Computed values

With r2SCAN+rVV10, we obtain for perovskite SrZrO3 ((001) film at +2% biaxial strain, space group Pnma) (remark: not checked against measurements) an effective coordination number of Zr of 6, a max. Zr displacement from ideal site of 0.00 Å and a max. O displacement from ideal site of 0.48 Å.
With r2SCAN+rVV10, we obtain for Ca/Zr co-doped rocksalt Al0.75Sc0.25N with 4.17% Ca and 4.17% Zr on the cation sites (fully relaxed, single Al32Sc12Zr2Ca2N48 SQS) an effective coordination number of Zr of 5.9, a mean bond distance of Zr to its bonded neighbours of 2.162 Å, an effective coordination number of N of 5.7 and a mean bond distance of N to its bonded neighbours of 2.101 Å.
Calculations on perovskite-structured BaZrO3 ((001) film at +3% biaxial strain, space group Ima2) with r2SCAN+rVV10 (remark: not checked against measurements; its symmetry isn't settled) yield an effective coordination number of Zr of 5.9, a max. Zr displacement from ideal site of 0.01 Å and a max. O displacement from ideal site of 0.12 Å.
Calculations on m-ZrO2 (P21/c) (epitaxially strained to the (111) plane of the polar phase at 0% biaxial strain, in its own lowest-energy orientation) with r2SCAN+rVV10 (remark: the monoclinic phase is strongly distorted) yield an effective coordination number of Zr of 6.2, a mean bond distance of Zr to its bonded neighbours of 2.131 Å, an effective coordination number of O of 3.2 and a mean bond distance of O to its bonded neighbours of 2.135 Å.
With r2SCAN+rVV10, we obtain for Ca/Zr co-doped rocksalt Al0.75Sc0.25N with 2.08% Ca and 2.08% Zr on the cation sites (fully relaxed, single Al34Sc12ZrCaN48 SQS) an effective coordination number of Zr of 5.9, a mean bond distance of Zr to its bonded neighbours of 2.146 Å, an effective coordination number of N of 5.8 and a mean bond distance of N to its bonded neighbours of 2.090 Å.
With r2SCAN+rVV10, we obtain for tetragonal (P42/nmc) ZrO2 with N on 3.12% of the anion sites and compensating vacancies on 1.56% of the O sites (clamped to the polar phase's (111) plane at 0% biaxial strain, in its own lowest orientation, Zr32O61N2 cell) an effective coordination number of Zr of 6.7, a mean bond distance of Zr to its bonded neighbours of 2.159 Å, an effective coordination number of O of 3.4, a mean bond distance of O to its bonded neighbours of 2.158 Å, an effective coordination number of N of 3.8 and a mean bond distance of N to its bonded neighbours of 2.167 Å.
With r2SCAN+rVV10, we obtain for perovskite-structured CaZrO3 ((001)-oriented film under -3% biaxial strain, space group P21/m) (remark: not checked against measurements) an effective coordination number of Zr of 5.9, a max. Zr displacement from ideal site of 0.00 Å and a max. O displacement from ideal site of 0.70 Å.
With r2SCAN+rVV10, we obtain for polar orthorhombic (Pca21) ZrO2 with S on 6.25% of the anion sites (unstrained Zr32O60S4 supercell) an effective coordination number of Zr of 6.5, a mean bond distance of Zr to its bonded neighbours of 2.160 Å, an effective coordination number of O of 3.4, a mean bond distance of O to its bonded neighbours of 2.153 Å, an effective coordination number of S of 3.7 and a mean bond distance of S to its bonded neighbours of 2.555 Å.
Calculations on the Ruddlesden-Popper phase Ba2ZrO4 ((001)-oriented film under +2% biaxial strain, space group P42/ncm) with r2SCAN+rVV10 (remark: not checked against measurements) yield an effective coordination number of Zr of 6, a max. Zr displacement from ideal site of 0.00 Å and a max. O displacement from ideal site of 0.10 Å.
With r2SCAN+rVV10, we obtain for non-polar orthorhombic (Pbcn) HfO2 with Zr on 75% of the cation sites, with the dopants filling adjacent cation planes in turn, normal to the polar phase's b axis (unstrained Zr24Hf8O64 supercell) an effective coordination number of Zr of 5.8, a mean bond distance of Zr to its bonded neighbours of 2.097 Å, an effective coordination number of Hf of 5.8, a mean bond distance of Hf to its bonded neighbours of 2.079 Å, an effective coordination number of O of 2.9 and a mean bond distance of O to its bonded neighbours of 2.092 Å.
With r2SCAN+rVV10, we obtain for tetragonal (P42/nmc) ZrO2 with uncompensated vacancies on 4.69% of the O sites (stress-free, Zr32O61 cell) an effective coordination number of Zr of 6.5, a mean bond distance of Zr to its bonded neighbours of 2.157 Å, an effective coordination number of O of 3.4 and a mean bond distance of O to its bonded neighbours of 2.156 Å.
With r2SCAN+rVV10, we obtain for a (110)-oriented TiO2/ZrO2 superlattice in the rutile structure (2/2 cation-plane stacking, zero stress, P-1 symmetry) (remark: not checked against measurements) an effective coordination number of Zr of 6, a max. Zr displacement from ideal site of 0.10 Å and a max. O displacement from ideal site of 0.18 Å.